Computed values

Calculations on an antiparallel bilayer of Bi2SeTe2 sliding from AbCaB CbAcB to AbCaB AcBaC stacking (sites lettered from the bottom, anions in capitals) with r2SCAN+rVV10 (remark: this method missed its lab check) yield a Frenkel–Kontorova width of a shear-type domain wall of 3.86 nm.